formula  symmetry  functional  result
ordered Hf0.25Zr0.25Ti0.5O2  C222, no. 21  DFT (PBEsol)  mean distance from Zr to its 6 nearest neighbours 2.071 Å
ordered Hf0.25Zr0.5Ti0.25O2  P-1, no. 2  DFT (PBEsol)  mean distance from Zr to its 6 nearest neighbours 2.092 Å
ordered Hf0.75Zr0.25SnS4  P2/m, no. 10  r2SCAN meta-GGA  mean distance from Zr to its 6 nearest neighbours 2.584 Å; mean distance from Hf to its 6 nearest neighbours 2.556 Å
ordered Zr0.5Ti0.5O2  C2/m, no. 12  DFT (PBEsol)  mean distance from Zr to its 6 nearest neighbours 2.068 Å
SnZrSiGeO8  Pmmm, no. 47  r2SCAN meta-GGA  mean distance from Zr to its 6 nearest neighbours 2.058 Å
Zr2HfN3  Immm, no. 71  DFT (PBE)  mean distance from Zr to its 6 nearest neighbours 2.302 Å
ordered Hf0.125Zr0.125Ti0.75O2  Pmmm, no. 47  r2SCAN meta-GGA  mean distance from Zr to its 6 nearest neighbours 2.077 Å
ordered Hf0.5Zr0.5O2  C2/m, no. 12  DFT (PBE)  mean distance from Zr to its 6 nearest neighbours 2.111 Å
ZrWO5  Cc  DFT-LDA  mean distance from Zr to its 6 nearest neighbours 2.112 Å
Nb2Zr4C3N3  Pm, no. 6  DFT (PBEsol)  mean distance from Zr to its 6 nearest neighbours 2.285 Å
ordered Hf0.5Zr0.5S0.5Se1.5  C2/m, no. 12  r2SCAN+D3(BJ)  mean distance from Zr to its 6 nearest neighbours 2.678 Å